Computed values

Q: What does r2SCAN with a full core hole give for an O atom (of a hydroxyl; neighbours In at 2.12 Å (which has 5 O), In at 2.40 Å (5 O); H at 0.979 Å; 0.98 Å from the defect) at interstitial H (charge +1; as a hydroxyl; nearest metals In at 2.6 Å, In at 2.6 Å, In at 3.0 Å, Ga at 3.0 Å and Zn at 3.3 Å) in InGaZnO4 (amorphous, low density, 4.75 g/cm³) (remark: such values missed their lab check; a learned potential made the glass)?
A: The O K-edge onset energy relative to that of the same atom in the defect-free cell is 1.63 eV and the O K-edge absorption centroid shift relative to the same atom without the defect is 0.67 eV.